{"compound": "In6AsP2Sb3", "space_group": "P31m", "method": "PBE", "atomic volume [A^3/atom]": 31.8}
{"compound": "TaNbN2", "space_group": "Imm2", "method": "PET-OMat-S (machine-learned potential)", "atomic volume [A^3/atom]": 11.0}
{"compound": "Ge4AsS2Cl", "space_group": "Pm", "method": "rev-vdW-DF2", "atomic volume [A^3/atom]": 22.2}
{"compound": "ordered Hf0.5Zr0.5Br2Cl2", "space_group": "P2", "method": "MACE-MPA-0+D3(BJ) (machine-learned potential)", "atomic volume [A^3/atom]": 30.1}